With r2SCAN, we obtain for Ta2FeAl3 (space group P63/mmc) a net magnetic moment μ of 0.0 μB/atom.
With r2SCAN, we obtain for Nb<sub>5</sub>B<sub>3</sub> (space group Cmcm) a net magnetic moment μ of 0.0 μB/atom.